compound & system & method & remark & log10 k$_{f}$(200 °C) in s⁻¹ & log10 k$_{f}$(300 °C) in s⁻¹ & log10 k$_{f}$(400 °C) in s⁻¹ \\
\hline
reaction Mo((CH3)3CN)2(N(CH3)2)2* → Mo((CH3)3CN)(N(CH3)2)2* + (CH3)3CN* on Mo(110) precovered with 3.4 C2H5 per nm² & surface cell area 1.75 nm² & harmonic transition-state theory on optB88-vdW//rev-vdW-DF2 & the same calculation in rev-vdW-DF2 missed its lab check on clean surfaces' barriers; the layer rearranges into a higher form than its reference, and a lower one may exist; may be too fast, as any rise to the separated fragments isn't counted & 6.5 & 7.8 & 8.6 \\